At the PBEsol level, tetragonal V2MoS6 (P4_2/mnm, no. 136) shows an E_f of -0.77 eV atom⁻¹. According to rev-vdW-DF2, monoclinic Sn2OH2 (C2/m, no. 12) (+1.5% equibiaxial strain in (010), other strain components zero) has a hole conductivity effective mass (directional harmonic mean) of 0.318 m_e, a strain energy per atom of 0.763 meV per atom and a mean biaxial stress (tension positive) of 0.740 GPa. According to WC, a sheet of zinc dichloride has an E_f of -1.16 eV atom⁻¹. At the RPBE level, tetragonal ScCu2 (I4/mmm, no. 139) (remark: without LO-TO splitting) shows a maximum zone-center phonon frequency (no LO-TO splitting) of 238 cm⁻¹. At the GFN1-xTB (tight binding) level, SiGe (Cm) shows a volume per atom of 23.2 Å3/atom. At the PBE+D3(BJ) level, rhombohedral Al5P2As3 (R3m, no. 160) (remark: without LO-TO splitting) shows a maximum zone-center phonon frequency (no LO-TO splitting) of 460 cm⁻¹. According to LDA, HfMoTiO6 (P3m1) (remark: doubtful) has a maximum site-projected spin moment of 1.043 μ_B. According to PBEsol, orthorhombic HfTa3Si4 (Pmmm, no. 47) has a DOS near EF (about ±0.2 eV) of 0.397 states/eV per atom.